[r²SCAN+rVV10 with HSE06 band edges] cubic ordered Mg₀.₇₅Cd₀.₂₅Te [P4̄3m], P_Te, alloy with an ordered atomic arrangement (remark: this method missed its lab check): highest stable charge = 1 e, lowest stable charge = -1 e
[r2SCAN meta-GGA] beta-Si3N4 [P63/m], B on Si's site next to C on N's site, on the N site with 3 Si neighbours at a mean 1.73 Å, net spin 1 μB at charge +1 and 0 μB at charge 0 (remark: other motions may carry the capture; from an extrapolated curve; such barriers missed their lab check, and real ones can be far lower): Marcus capture barrier (electron capture at charge +1) = 1.12 eV
[PBEsol ΔSCF on r²SCAN+rVV10 geometries] bare, unpassivated (001) surface of the monoclinic polymorph of HfO₂, F atom (bonded to C; F-C 1.30 Å; one of 2 alike) of intact adsorbed hexafluorobutadiene, surface coverage 0.95 nm⁻² (remark: its lab check passed, but had no case like this; the surface is metastable, as it has a lower form; at best metastable, as a reacted form is lower; a bond of the surface opens): core-level F 1s binding energy (from the vacuum level of the adsorbate-free surface, calibrated to one measured line) = 693.99 eV
[r²SCAN-D4/SMD//B3LYP-D4] aqueous-phase Ti–O bond scission by HF + H₃O⁺ in the TiO₂ model cluster Ti(OH)₂F-OTi(OH)₃, pathway with the new ligand coordinating to the metal first, 3 additional explicit waters, preformed etchant complex at 1 mol/L (remark: this method missed its lab check; includes the metal's uptake of water; the metal may hold too few waters; forms with a further bridge, which can be much lower, were left out): Gibbs energy of the reactant complex relative to the separated reactants (25 °C) = -43.2 kJ/mol, Gibbs energy of the first transition state relative to the separated reactants (Ti-F forms and H transfer, 25 °C) = -20.2 kJ/mol, Gibbs energy of the intermediate relative to the separated reactants (with the bond whole and a new group other than water on the metal, 25 °C) = -81.9 kJ/mol, Gibbs energy of the second transition state relative to the separated reactants (Ti-O breaks, 25 °C) = -17.5 kJ/mol, Gibbs energy of the product complex relative to the separated reactants (25 °C) = -41.1 kJ/mol
[HSE06 hybrid DFT] baddeleyite (ZrO₂), nearest-neighbor Cl_O–Oᵢ pair, charge -2, spin 1/2, on the O site with 3 Zr at a mean 2.09 Å, about C1 symmetry, nucleus: Zr with 7 O at 2.06 to 2.28 Å, 3.15 Å from the atom with the most spin (remark: not checked against measurements): quadrupole coupling eQVzz/h of ⁹¹Zr = -11.4 MHz, field-gradient asymmetry η = 0.50
[TASK on r²SCAN geometries] silicon-doped AlAs (F-43m) with a dopant concentration of 3.4×10²⁰ atoms/cm³ (1.56% of the arsenic replaced), periodic neutral impurities, r2SCAN lattice of the undoped host, spin-orbit coupling neglected (remark: not checked against measurements; its carriers are neither clearly free nor bound): band velocity relative to the undoped band's (corrected for the array's band folding, valence band, at the level that one hole per dopant would reach) = 0.83, spectral weight kept by the unfolded band (valence band, at the level that one hole per dopant would reach) = 62 %, share of the band on Si (valence band, at the level that one hole per dopant would reach) = 12 %, share of the band on the replaced atom before doping (valence band, at the level that one hole per dopant would reach) = 1.3 %
[r2SCAN meta-GGA] amorphous mixed oxide of indium, gallium and zinc in the atomic proportions 5:1:6, O atom (bonded to 2 In, 1 Ga and 1 Zn; 2.50 Å from the defect) at an O vacancy (charge +2; the missing O was bonded to 3 In and 1 Ga; nearest metals In at 2.4 Å, In at 2.5 Å, Ga at 2.6 Å, In at 2.8 Å and Zn at 3.4 Å) (remark: not checked against measurements; a learned potential made the glass; without the cell's charged background, about 0.2 eV higher per unit of positive charge; with the core hole its sign may differ): initial-state O 1s binding-energy shift (relative to its element's mean in the defect-free film) = 0.41 eV, initial-state O 1s binding-energy shift (relative to the same atom without the defect) = 0.45 eV
[B3LYP-D4/C-PCM with no outer waters] aqueous-phase [CrO₃(C₂H₅NO₂)], tetrahedral, singlet, ligand bound by 1 carboxyl O, protonated at amine N; ligand, in any protonation state: glycinate: highest harmonic wavenumber = 3491 cm-1
[LAK on r²SCAN geometries] amorphous mixed oxide of indium, gallium and zinc in the atomic proportions 1:3:6, Zn atom (bonded to 4 O; 3.29 Å from the defect) at interstitial H (charge -1; as H on metal; nearest metals Zn at 1.6 Å, Zn at 1.8 Å, Ga at 2.5 Å, Zn at 3.1 Å and Zn at 3.3 Å) (remark: such values missed their lab check; a learned potential made the glass; usually not the lowest form at this charge): quadrupole coupling C_Q of ⁶⁷Zn = -15.7 MHz
[RPBE//rev-vdW-DF2] BH₂Cl/Rh(100) (remark: the same calculation in rev-vdW-DF2 missed its lab check on binding energies; some starts fell apart, so it may be short-lived): harmonic free energy of adsorption at 10 Pa (200 °C) = -0.07 eV, harmonic free energy of adsorption at 10 Pa (300 °C) = 0.18 eV, harmonic free energy of adsorption at 10 Pa (400 °C) = 0.43 eV
[rev-vdW-DF2] bare Cu(100), ordered monolayer of the phosphonic acid C11H23O3P (R-PO(OH)2 → RPO3H* + ½ H2, R = undec-10-enyl), 5.26 molecules per nm², 2 per cell (remark: this kind of calculation missed its lab check; such changes were mostly too negative; a proton has passed between the heads, so the equation gives their average form): change in work function on coating = -0.56 eV
[HSE06 hybrid DFT] N on C's site with added H near the interface of nitrided SiO2 on the polar faces of 4H-SiC, d = 6.4 Å into 4H-SiC, interface 1, 4H-SiC (0001) (Si face)/nitrided SiO₂ (remark: one site in one model; its depth differs with its charge; this method missed its lab check): transition level above valence band of 4H-SiC (+2/0) = 1.16 eV
[r2SCAN meta-GGA] Si-I, nearest-neighbor Al_Si–N_Si pair, charge -1, Cs symmetry, local vibrational mode: the 2nd highest of 2: harmonic wavenumber = 643 cm-1, harmonic wavenumber (64-site cell, one k-point) = 636 cm-1, harmonic wavenumber (¹⁵N in place of ¹⁴N at the defect's N) = 627 cm-1
[HSE06 hybrid DFT] α-quartz SiO2 [P3221], Os on Si's site, charge -1, spin 3/2, about C2 symmetry, nucleus: O with 2 Si at 1.61 to 1.63 Å, 3.47 Å from the atom with the most spin, mean of 2 alike: isotropic ¹⁷O hyperfine coupling a = 0.64 MHz, axial ¹⁷O hyperfine coupling b (A∥ = a + 2b) = -0.21 MHz, quadrupole coupling eQVzz/h of ¹⁷O = -5.79 MHz, field-gradient asymmetry η = 0.16, net spin on the atom (in its Voronoi cell) = 0.000 electrons
[rev-vdW-DF2] the reaction Cu(hfac)(cod)* → Cu(CF3C(O)CC(CF3)O)(cod)* + H* on Al-terminated θ-CuAl2(001) precovered with 1.6 CH3CH(CH2)CH3 per nm², 1.83 nm² cell, cod: 1,5-cyclooctadiene, hfac: hexafluoroacetylacetonate (remark: the layer has a lower arrangement that the search missed; the layer rearranges into a lower form than its reference): C-H distance in the transition state (breaking bond) = 1.78 Å, magnitude of the transition state's imaginary frequency (rigid slab) = 947 cm-1, net Bader charge on the adsorbate in the transition state = -3.60 e, zero-point correction to the forward barrier = -0.24 eV
[harmonic transition-state theory on RPBE//rev-vdW-DF2] surface reaction Al(CH₂CHCH₂)Cl_ads → AlCl_ads + CH₂CHCH₂_ads on Ni₂Al₃(101̄1), Al termination: log10 of the forward rate constant in s⁻¹ (200 °C) = 7.5, log10 of the forward rate constant in s⁻¹ (300 °C) = 8.6, log10 of the forward rate constant in s⁻¹ (400 °C) = 9.4, log10 of the backward rate constant in s⁻¹ (300 °C, per site at unit coverages) = 2.9